Calculated properties

ZnMnInS<sub>4</sub> (space group #74), at a temperature of 600 K | r2SCAN (remark: metallic, and in good metals electrons carry most of the heat; the lattice part leaves out scattering by electrons, so may be too high) | κ<sub>lat</sub>: 2.4 W/(m·K) | lattice thermal conductivity without isotope scattering: 2.4 W/(m·K) | lattice thermal conductivity at a grain size of 100 nm: 1.7 W/(m·K) | thermal diffusivity due to phonons: 1.2 mm²/s | C<sub>V</sub> per unit volume: 2.02 MJ/(m³ K) | specific-heat-weighted anharmonic phonon linewidth in percent of frequency: 6.2
AgCuFeF<sub>6</sub> (space group #15), at a temperature of 300 K | r2SCAN+U | κ<sub>L</sub>,a: 1.3 W/(m·K) | phonon thermal conductivity along b: 1.4 W/(m·K) | lattice thermal conductivity along [001]: 0.77 W/(m·K)
Ga2(HPO3)3 (space group P63/m), at 300 K | r2SCAN | κ<sub>L</sub>,a: 1.6 W/(m·K) | phonon thermal conductivity along b: 1.6 W/(m·K) | lattice thermal conductivity along [001]: 6.0 W/(m·K)
In<sub>2</sub>CrS<sub>4</sub> (space group #74), at a temperature of 300 K | r2SCAN | κ<sub>lat</sub>: 4.5 W/(m·K) | lattice thermal conductivity without isotope scattering: 4.5 W/(m·K) | lattice thermal conductivity at a grain size of 100 nm: 2.5 W/(m·K) | thermal diffusivity due to phonons: 2.6 mm²/s | C<sub>V</sub> per unit volume: 1.75 MJ/(m³ K) | specific-heat-weighted anharmonic phonon linewidth in percent of frequency: 2.2